Computed values

formula, space group, case, method, remark, result
C9H5N, P-1, at a pressure of 4 GPa, r²SCAN+D3(BJ), -, longest distance from C to its first shell of neighbours 1.403 Å; change in volume -18.32 %
MgZn3Hg2S6, P1, -, AM05, -, mean electron effective mass 0.15 m_e
MoCu3S4, P-43m, -, PBEsol, without LO-TO splitting, highest zone-center phonon frequency 395 cm-1
InAu2Sb, P4/mmm, -, PBEsol, -, bulk modulus 89 GPa
HfZrTaTe6, P3m1, -, r²SCAN+D3(BJ), -, volume 29 Å³/atom
ilmenite-type ZnGeO3, -, -, r2SCAN, -, volume 10 Å³/atom
TaMoRuCo5, Pmm2, -, BLYP, doubtful: it includes the strain energy of another functional's geometry, formation energy -0.1 eV/atom
Pb4MnSe2Te3, I4mm, ε_biax = +1.2% in the (001) plane, PBEsol, not the ground state, volume 30 Å³/atom
HfFeAs, P-62m, constrained to the NbFeAs lattice, PET-OMat-S (machine-learned potential), -, elastic constant C44 111.9 GPa; Poisson's ratio (Hill average) 0.312; longitudinal speed of sound in a polycrystal 5.212 km/s; transverse speed of sound in a polycrystal 2.724 km/s; elastic Debye temperature 373.6 K
rhombohedral BaBiO3, R-3, -, HSE06, doubtful: the cell's symmetry or starting geometry may have kept it from a lower structure, theoretical band gap 1.0 eV
PbAs2S4, R-3m, -, GAM, doubtful, mean electronic relative permittivity 16.06; long-wavelength refractive index (mean over directions) 4.008
PH4Br, P4/nmm, -, HSE06+D3, -, theoretical smallest direct gap 5.471 eV; hole mass (harmonic mean over directions) 2.173 m_e
Ti5W4Ir, P4/mmm, -, LDA, -, volume 15 Å³/atom
Fe2InSi, P4/mmm, -, MACE-MPA-0 (machine-learned potential), without LO-TO splitting, highest zone-center phonon frequency 285 cm-1
Y3CuSe6, P-1, -, r2SCAN, -, volume 25 Å³/atom
TaW3Se8, P-6m2, ε_biax = -1.6% in the (0001) plane, r²SCAN+rVV10, -, density of states within about 0.4 eV of the Fermi level 0.216 states/eV per atom